compound & case & method & remark & core-level O 1s binding-energy shift (relative to its element's mean in the defect-free film) [eV] \\
\hline
amorphous In-Ga-Zn-O (In:Ga:Zn = 2:1:2) & O atom (neighbours Ga at 1.87 Å (which has 4 O), Zn at 2.04 Å (4 O), In at 2.14 Å (5 O), In at 2.38 Å (6 O)), defect-free, melt-quenched sample 5 & HSE06 ΔSCF on r2SCAN geometries & not checked against measurements; a learned potential made the glass & 0.76 \\